r2SCAN predicts that the (021) surface of ZnPdPt2O6 (space group Cmmm) has an E_surf of 1.43 J m-2.
r2SCAN predicts that Mg in an interstitial position (Mgᵢ) in CN₂Sc₆ (space group C2/m) has an interstitial magnesium binding energy of -3.98 eV, an insertion voltage V_ins (one Mg atom added) of -1.99 V, an effective volume of one added magnesium atom of 24.9 Å³ and a net spin moment change of the simulation cell after inserting one magnesium atom of 0.00 μ_B.
r2SCAN gives MgTaRh2 (space group P4/mmm) a net magnetic moment μ of 0.00 Bohr magnetons per atom.
r2SCAN predicts that Sb₄Sc₈Te₃ (space group C2/m) has a mean atomic volume of 26.4 Å^3/atom.